{"formula": "near-interface Mg_In in an a-HfO2/a-In2O3 stack", "case": "3.0 Å into the a-In2O3 from interface 1", "xc": "HISS", "remark": "one site in one model; a metastable level in HSE06; the glass itself may hold the carrier; includes a wider rearrangement of the stack; the same calculation in HSE06 missed its lab check", "transition level above valence band of amorphous In2O3 (+1/0) [eV]": 2.44}